When ZrTiCoNiGe2 [Pm] is calculated with r2SCAN, the average distance from Zr to its 16 nearest neighbors is 2.991 Å and the average distance from Ti to its 16 nearest neighbors is 2.985 Å.
When ordered Zr₀.₂₅Ti₀.₇₅CoGe [Pm, no. 6] is calculated with r2SCAN, the average distance from Zr to its 16 nearest neighbors is 2.972 Å and the average distance from Ti to its 16 nearest neighbors is 2.941 Å.